Simulation summary

clean m-ZrO2(-111), surface Zr atom (bonded to 6 O; 1.4 Å below the surface's top heavy atom; one of 9 alike); HSE06 ΔSCF on r2SCAN+rVV10 geometries (remark: its lab check passed, but had no case like this; its calibration, in a metal, may not carry over; less sure for a transition metal in a compound); zirconium 3d5/2 ionisation energy referred to the vacuum level and calibrated against one measured line 186.80 eV